First-principles data

Calculations on Ge3SnSi4 in Cm with SevenNet-l3i5 (machine-learned potential) yield an energy of mixing from Ge3Si5 and Ge3Sn5 in the I-42m structure of 19.40 meV/atom.